Computed values

hexagonal gallium mononitride, Ga-site Li (Li_Ga), charge -1, spin 1/2, about C3v symmetry, nucleus: Ga with 4 N at 1.88 to 1.97 Å, 3.87 Å from the atom with the most spin, mean of 6 alike; PBEsol on HSE06 geometries; ⁶⁹Ga quadrupolar coupling constant CQ -20.0 MHz; net unpaired spin inside the atomic Voronoi polyhedron 0.000 electrons